{"formula": "Co2VSi", "sg": "Fm-3m", "xc": "GGA-PBEsol", "λ_ep (minority spin)": 0.55, "electron–phonon transport coupling constant λ_tr for minority-spin carriers": 0.74}